With DFT-PBEsol, we obtain for Sn<sub>2</sub>La<sub>3</sub>BiPb<sub>2</sub>O<sub>12</sub> (space group R3, #146) a mean electron mass of 0.97 m_e.

With DFT-PBEsol, we obtain for NaBaSrO6At (space group F-43m) (remark: doubtful: the cell and its end members may not have kept one structure) an energy of mixing from NaBa2O6At and NaSr2O6At in the Fm-3m structure of 3.666 meV/atom.

Calculations on Mg2Cd3Se2Te3 (space group Cm) with hybrid DFT (HSE06) yield a calculated widest gap near the Fermi level of 1.900 eV and a calculated gap between filled and empty levels of 1.900 eV.

With GW (G₀W₀@r2SCAN), we obtain for the point defect O<sub>N</sub> in pyrite-type GeN<sub>2</sub> (space group Pa-3, #205) (1 in every 16 substituted) a calculated widest gap near the Fermi level of 1.927 eV and a calculated gap between filled and empty levels of 1.927 eV.

Calculations on the (010) ScSbTe<sub>3</sub> surface (space group Pnma, #62) (6.3 Å thin film) with WC yield an ionization energy of 5.05 eV.

Calculations on Y<sub>2</sub>ScZn (space group P4mm, #99) with hybrid DFT (HSE06) yield a density of states within about 0.4 eV of the Fermi level of 0.899 states/eV per atom.

Calculations on LiBC4N4 (space group P-43m) with hybrid DFT (HSE06) yield a calculated widest gap near the Fermi level of 8.031 eV and a calculated gap between filled and empty levels of 8.031 eV.

Calculations on the neutral point defect Va<sub>Cd</sub> (site 1 of 3) in Cd<sub>3</sub>Zn<sub>4</sub>O<sub>7</sub> (space group Cm, #8) (calculated in a cell of 28 atoms) with DFT (r2SCAN) yield a net spin moment of the cell of 1.977 μB and a largest spin moment on one atom of 0.433 μB.

Calculations on the (010) Rb<sub>3</sub>LuF<sub>6</sub> surface (space group C2/m, #12) (9.9 Å thin film) with hybrid DFT (HSE06) yield a calculated smallest direct gap of 7.109 eV.

Calculations on the (110) surface of Mg4In2N (space group I41/amd) (4.6 Å film) with r2SCAN+rVV10 yield a density of states within about 0.2 eV of the Fermi level of 0.309 states/eV per atom.

With hybrid DFT (HSE06), we obtain for Au4Ag2CdSn2 (space group Cm) a density of states within about 0.4 eV of the Fermi level of 0.265 states/eV per atom.

Calculations on the neutral point defect Ga<sub>Hf</sub> (site 1 of 2) in Hf<sub>2</sub>GaN (space group R3m, #160) (relative to the pure elements, supercell of 28 atoms) with vdW-DF2 (remark: doubtful: it includes the strain energy of another functional's geometry) yield a defect formation energy of 2.55 eV.

With r2SCANh, we obtain for a neutral In interstitial in In3Al2NP4 (space group Cm) (30-atom cell) (remark: doubtful: a hybrid seldom loses a moment, so this one has probably kept a false state from its start) a net spin moment of the cell of 0.000 μB and a largest spin moment on one atom of 0.000 μB.

Calculations on CrOCl (space group Pmmn) with DFT (r2SCAN) (remark: doubtful: it includes the strain energy of another functional's geometry) yield an energy of formation of -1.99 eV/atom. Experimentally, it has a formation enthalpy of -139 kcal/mol, or -2.01 eV/atom.

Calculations on the point defect In<sub>Ga</sub> in GaAl<sub>3</sub>PAs<sub>3</sub> (space group Pmm2, #25) (1 in every 4 substituted) with DFT (LDA) yield a calculated widest gap near the Fermi level of 1.428 eV and a calculated gap between filled and empty levels of 1.428 eV.

With EV93, we obtain for the point defect As<sub>Si</sub> in wadsleyite (Mg<sub>2</sub>SiO<sub>4</sub>) (1 in every 4 substituted) a net spin moment of the cell of 0.998 μB and a largest spin moment on one atom of 0.258 μB.